Simulation summary

In<sub>4</sub>AlN<sub>5</sub> (510) in Cmc2<sub>1</sub> by r²SCAN+rVV10 → surface energy σ 1.79 J/m2
NaSbSe<sub>2</sub> (100) in Fd-3m by r2SCAN → surface energy σ 0.15 J/m2
D8m Mo<sub>5</sub>Si<sub>3</sub> (100) by r2SCAN → surface energy σ 2.55 J/m2
KNi2In9 in P6/mmm, (30-31) surface, no spin by r2SCAN → surface energy σ 0.59 J/m2
Cd5P2I4 in Cm, (111) surface by r²SCAN+rVV10 → surface energy σ 0.32 J/m2
ScRh<sub>2</sub>In (101) in P4/mmm by r2SCAN → surface energy σ 1.83 J/m2
Zr<sub>4</sub>O<sub>7</sub>(O<sub>2</sub>) in P1, (11-1) surface by r2SCAN → surface energy σ 0.82 J/m2
Zr<sub>4</sub>BeB<sub>7</sub> (011) in Cmm2 by r2SCAN → surface energy σ 2.93 J/m2
HgZn<sub>3</sub>Se<sub>4</sub> (100) in Pmn2<sub>1</sub> by r²SCAN+rVV10 → surface energy σ 0.43 J/m2
Cs<sub>4</sub>PrDy<sub>2</sub>BiSeS<sub>7</sub> (10-10) in P3m1 by r2SCAN → surface energy σ 0.41 J/m2
Rb<sub>3</sub>Au<sub>3</sub>Zn<sub>4</sub> (0001) in P-3m1 by r2SCAN → surface energy σ 0.29 J/m2
KYCd<sub>2</sub>Te<sub>4</sub> (01-14) in P-3m1 by r²SCAN+rVV10 → surface energy σ 0.47 J/m2
BiTeBr in P3m1, (0001) surface by r²SCAN+rVV10 → surface energy σ 0.15 J/m2
ZnAl<sub>2</sub>SiN<sub>4</sub> (101) in P-42m by r2SCAN (remark: may be polar) → surface energy σ 2.62 J/m2
BiGeO<sub>4</sub> (120) in P2/c by r²SCAN+rVV10 → surface energy σ 0.78 J/m2
ScGa<sub>3</sub>S<sub>6</sub> (01-12) in P3<sub>1</sub> by r2SCAN (remark: perhaps lowered by a distortion) → surface energy σ 0.54 J/m2
Na<sub>2</sub>BaO (114) in I4/mmm by r2SCAN → surface energy σ 0.29 J/m2
Be<sub>2</sub>SiTe<sub>4</sub> (001) in I-4 by r²SCAN+rVV10 → surface energy σ 0.60 J/m2
Hf<sub>2</sub>Ta<sub>6</sub>MoSn<sub>3</sub> (131) in Cccm by r2SCAN → surface energy σ 2.00 J/m2
Pb<sub>2</sub>GeTa<sub>4</sub>O<sub>13</sub> (001) in P2<sub>1</sub> by r2SCAN → surface energy σ 0.90 J/m2
KV4O10F in Cm, (010) surface by r2SCAN → surface energy σ 0.17 J/m2
NbSe2I2 in C2/m, (010) surface by r²SCAN+rVV10 → surface energy σ 0.30 J/m2
Gd<sub>5</sub>Zn<sub>2</sub>As<sub>3</sub>O<sub>5</sub> (0001) in P3m1 by r2SCAN (remark: may be polar) → surface energy σ 0.59 J/m2
Mg<sub>2</sub>SnO<sub>4</sub> (201) in Cmmm by r2SCAN → surface energy σ 0.90 J/m2
HfNb<sub>14</sub>O<sub>33</sub> (103) in P-4m2 by r2SCAN → surface energy σ 0.97 J/m2
SrSm<sub>2</sub>Se<sub>4</sub> (100) in I-42d by r2SCAN (remark: may be polar) → surface energy σ 0.83 J/m2
SrBiGaTiO<sub>6</sub> (11-1) in Pm by r2SCAN → surface energy σ 1.03 J/m2
CaPo (10-13) in P6<sub>3</sub>/mmc by r²SCAN+rVV10 → surface energy σ 0.64 J/m2
InGe<sub>2</sub>P (201) in Cm by r²SCAN+rVV10 (remark: may be polar) → surface energy σ 0.95 J/m2
Rh<sub>2</sub>Te (211) in Fm-3m by PBEsol → surface energy σ 0.96 J/m2
ZrCoIn (21-31) in P-62m by r2SCAN → surface energy σ 1.66 J/m2
Ca<sub>11</sub>Fe<sub>2</sub>N<sub>10</sub> (010) in Cm by r2SCAN → surface energy σ 1.51 J/m2